Simulation summary

Q: What does DFT (PBEsol) give for Rh$_2$Ru (Immm)?
A: The polycrystalline transverse sound velocity is 3.978 km s⁻¹ and the elastic-constant Debye temperature T$_D$ is 552.5 K.

Task: estimate the MACE-MPA-0 (machine-learned potential) result for Rb$_3$Cr$_3$SeS$_5$ (Cm).
Answer: polycrystalline transverse sound velocity 2.696 km s⁻¹ and elastic-constant Debye temperature T$_D$ 316.3 K

Task: estimate the EAM (force field) result for ordered Zr$_{0.5}$Ti$_{1.5}$AgCu (I4mm) (remark: doubtful: it relaxed to a cell whose proportions differ from the given one's by over 8%).
Answer: polycrystalline transverse sound velocity 2.060 km s⁻¹ and elastic-constant Debye temperature T$_D$ 269.6 K

Task: estimate the DFT (PBEsol) result for Y$_3$ScC$_2$ (R-3m).
Answer: polycrystalline transverse sound velocity 2.554 km s⁻¹ and elastic-constant Debye temperature T$_D$ 307.8 K

Q: What does DFT (PBEsol) give for PdPtTe$_2$ (Pmmm)?
A: The polycrystalline transverse sound velocity is 1.138 km s⁻¹ and the elastic-constant Debye temperature T$_D$ is 129.6 K.

Q: What does PET-OMAD-S (machine-learned potential) give for ordered Sr$_{0.5}$Ca$_{0.5}$AgCuSi$_2$ (C222)?
A: The polycrystalline transverse sound velocity is 2.986 km s⁻¹ and the elastic-constant Debye temperature T$_D$ is 379.1 K.

Q: What does DFT (PBEsol) give for Na$_2$YAgI$_2$Br$_4$ (P1)?
A: The polycrystalline transverse sound velocity is 1.191 km s⁻¹ and the elastic-constant Debye temperature T$_D$ is 124.7 K.

Q: What does MACE-MPA-0 (machine-learned potential) give for Zr$_8$Fe$_3$Ni (P422)?
A: The polycrystalline transverse sound velocity is 1.723 km s⁻¹ and the elastic-constant Debye temperature T$_D$ is 219.4 K.

Q: What does DFT (PBEsol) give for SnZnS$_2$ (C2)?
A: The polycrystalline transverse sound velocity is 2.133 km s⁻¹ and the elastic-constant Debye temperature T$_D$ is 253.2 K.

Q: What does MACE-MPA-0 (machine-learned potential) give for TaNb$_2$Ru$_6$Pt$_3$ (C2/m)?
A: The polycrystalline transverse sound velocity is 3.211 km s⁻¹ and the elastic-constant Debye temperature T$_D$ is 430.1 K.

Q: What does BEEF-vdW give for KGaSn (P6$_3$/mmc)?
A: The polycrystalline transverse sound velocity is 2.000 km s⁻¹ and the elastic-constant Debye temperature T$_D$ is 200.5 K.

Task: estimate the DFT (PBEsol) result for CaGeTeSe (P2/m).
Answer: polycrystalline transverse sound velocity 2.532 km s⁻¹ and elastic-constant Debye temperature T$_D$ 280.7 K

Task: estimate the HSE06 hybrid DFT result for ordered Ca$_2$MgTe$_{2.5}$S$_{0.5}$ (C2/m).
Answer: polycrystalline transverse sound velocity 2.548 km s⁻¹ and elastic-constant Debye temperature T$_D$ 273.9 K

Task: estimate the EAM (force field) result for Zr$_4$Ta$_4$Ag$_3$Au (I4mm) (remark: doubtful: it relaxed to a cell whose proportions differ from the given one's by over 8%).
Answer: polycrystalline transverse sound velocity 1.913 km s⁻¹ and elastic-constant Debye temperature T$_D$ 237.8 K

Q: What does PET-OMAD-S (machine-learned potential) give for Ba$_2$CaSiO (C2/m)?
A: The polycrystalline transverse sound velocity is 2.469 km s⁻¹ and the elastic-constant Debye temperature T$_D$ is 272.6 K.

Task: estimate the HSE06 hybrid DFT result for ZrCuGaAl (Pmmm).
Answer: polycrystalline transverse sound velocity 3.412 km s⁻¹ and elastic-constant Debye temperature T$_D$ 444.4 K

Q: What does DFT (PBEsol) give for CaLaAuCu (Amm2)?
A: The polycrystalline transverse sound velocity is 1.655 km s⁻¹ and the elastic-constant Debye temperature T$_D$ is 190.3 K.

Q: What does DFT (PBEsol) give for SrY$_2$F$_8$ (C2/m)?
A: The polycrystalline transverse sound velocity is 2.102 km s⁻¹ and the elastic-constant Debye temperature T$_D$ is 300.5 K.

Task: estimate the PET-MAD-S 1.6 (machine-learned potential) result for La$_2$Zr$_2$BiPb (Imma).
Answer: polycrystalline transverse sound velocity 1.827 km s⁻¹ and elastic-constant Debye temperature T$_D$ 196.6 K

Task: estimate the DFT (PBEsol) result for NaGaSSe (I212121).
Answer: polycrystalline transverse sound velocity 1.700 km s⁻¹ and elastic-constant Debye temperature T$_D$ 197.0 K

Q: What does SevenNet-0+D3(BJ) (machine-learned potential) give for Li$_2$CdSiSeSTe$_2$ (Cm)?
A: The polycrystalline transverse sound velocity is 1.179 km s⁻¹ and the elastic-constant Debye temperature T$_D$ is 136.3 K.

Task: estimate the MACE-MPA-0 (machine-learned potential) result for Ba2AlGa3O8 (P1).
Answer: polycrystalline transverse sound velocity 2.733 km s⁻¹ and elastic-constant Debye temperature T$_D$ 358.4 K

Task: estimate the DFT-LDA result for Lu2SSe2 (Immm).
Answer: polycrystalline transverse sound velocity 2.146 km s⁻¹ and elastic-constant Debye temperature T$_D$ 245.3 K

Task: estimate the DFT (PBEsol) result for Sr2HfS4 (Pbam).
Answer: polycrystalline transverse sound velocity 2.565 km s⁻¹ and elastic-constant Debye temperature T$_D$ 294.3 K

Q: What does PET-OMat-S (machine-learned potential) give for Ta$_2$AlCo$_5$ (C222)?
A: The polycrystalline transverse sound velocity is 1.916 km s⁻¹ and the elastic-constant Debye temperature T$_D$ is 277.3 K.

Task: estimate the PET-OMAD-S (machine-learned potential) result for wurtzite AlAs (P6$_3$mc).
Answer: polycrystalline transverse sound velocity 3.091 km s⁻¹ and elastic-constant Debye temperature T$_D$ 361.3 K
In experiments on AlAs (cubic, F-43m), the Debye temperature is 417 K (300 K).

Task: estimate the PET-MAD-S 1.6 (machine-learned potential) result for Ti$_6$Ga$_2$BC (Fm-3m).
Answer: polycrystalline transverse sound velocity 3.809 km s⁻¹ and elastic-constant Debye temperature T$_D$ 515.4 K

Q: What does DFT-LDA give for YInP$_2$O$_8$ (I-4m2)?
A: The polycrystalline transverse sound velocity is 3.680 km s⁻¹ and the elastic-constant Debye temperature T$_D$ is 549.6 K.

Task: estimate the MACE-MPA-0 (machine-learned potential) result for Ba$_3$GeS$_4$O (R3m).
Answer: polycrystalline transverse sound velocity 2.011 km s⁻¹ and elastic-constant Debye temperature T$_D$ 217.7 K

Task: estimate the DFT (PBEsol) result for Ca$_6$Si$_2$SO (C2/m).
Answer: polycrystalline transverse sound velocity 3.128 km s⁻¹ and elastic-constant Debye temperature T$_D$ 362.8 K

Task: estimate the DFT (PBEsol) result for Ta$_5$NbN$_6$ (I4/mmm).
Answer: polycrystalline transverse sound velocity 2.516 km s⁻¹ and elastic-constant Debye temperature T$_D$ 364.7 K

Task: estimate the DFT (PBEsol) result for Ti2IrRhSb2 (P-4m2).
Answer: polycrystalline transverse sound velocity 2.627 km s⁻¹ and elastic-constant Debye temperature T$_D$ 329.7 K